Simulation summary

BiPbAg (space group C2/m, No. 12) was studied in PBEsol (remark: doubtful: the cells may differ in a second way, such as a distortion that only some of them made, so their differences needn't come from the stated change; without LO-TO splitting), where its highest zone-center phonon frequency equals 115 cm⁻¹.
Within optB88-vdW, CaAg3Ga2 (space group Cmmm) (-1% biaxial strain in the (001) plane) is found to have a density of states within about 0.2 eV of the Fermi level of 0.343 states/eV per atom.